Computed values

[DFT (r2SCAN)] monoclinic MoMgO4 (P2_1/c) (remark: doubtful): harmonic mean of the directional hole effective masses = 3.700 m_0
[hybrid DFT (HSE06)] orthorhombic GaIn5As4Sb2 (C222) (remark: doubtful: the gap is so narrow that the bands may be inverted): harmonic mean of the directional hole effective masses = 0.045 m_0